SevenNet-0+D3(BJ) (machine-learned potential) predicts that β-lithium gallate has a bulk modulus of 89 GPa.